Computed values

## Hf2TiS6, neutral S-on-Hf antisite in a sheet, 36-atom cell
DFT-LDA results
remark: doubtful
EA: 5.55 eV

## B4P2AsSb in R3m, (11-20) surface, 8.4 Å film
DFT-LDA results
EA: 4.97 eV

## W3Mo2S6Se4 in Cm, sheet, 2 layers
r2SCAN+D3(BJ) results
EA: 4.01 eV

## HfZrPtSe6 in Cm, two-dimensional structure, 1L
optB86b-vdW results
EA: 4.86 eV

## ordered MoS0.5Te1.5 in Pmn2_1, two-dimensional structure, thickness of 2 layers
mTASK results
remark: doubtful
EA: 3.26 eV

## Sb2S3 in P-1, two-dimensional structure, thickness of 2 layers
SCAN results
EA: 3.37 eV

## Ga3BN2P2 in P3m1, (11-20) facet, t_film = 8.3 Å
DFT (PBEsol) results
EA: 4.31 eV

## Ag2HfCl6 in P-31m, sheet, 4 layers
mTASK results
remark: doubtful: the cell may not be fully relaxed
EA: 3.30 eV

## ordered GaP0.5Sb0.5 in P3m1, (11-20) facet, t_film = 10.2 Å
SCAN+rVV10 results
EA: 3.95 eV

## In3Ga2P3Sb2 in Cm, (010) facet, t_film = 8.4 Å
hybrid DFT (HSE06) results
EA: 3.71 eV

## CdAs2 in P2_1/c, (010) facet, t_film = 8.0 Å
DFT (PBEsol) results
EA: 4.40 eV

## Rb2NiH4 in I4/mmm, (100) facet, t_film = 5.9 Å
hybrid DFT (HSE06) results
EA: 1.18 eV